{"compound": "model native oxide of W: a-WO3, 4.1 OH nm⁻²", "system": "reaction O-H* + MoO2Cl2 → O-MoO2Cl* + HCl at a full inhibitor layer of bis(dimethylamino)dimethylsilane (bound by SiMe2(NMe2)2 + 2 H* → SiC4H13N* + C2H7N; 2.0 per nm²), less one molecule per cell,, 1.46 nm² cell", "method": "rev-vdW-DF2//r²SCAN+rVV10", "remark": "not checked against measurements; one patch of a glass that a learned potential made", "reaction energy before product desorption, relative to the separated reactants [eV]": -0.95, "net reaction energy with reactants and products at infinite separation [eV]": -0.40}
{"compound": "hydroxylated m-ZrO2(-111) surface (4.5 bridging OH/nm²)", "system": "reaction Mo(CO)6 → Mo(CO)5* + CO, 1.33 nm² cell", "method": "HSE06-D3(BJ)//r²SCAN+rVV10", "remark": "not checked against measurements", "reaction energy before product desorption, relative to the separated reactants [eV]": -0.48, "net reaction energy with reactants and products at infinite separation [eV]": -0.28, "ΔE_des (gaseous product) [eV]": 0.20}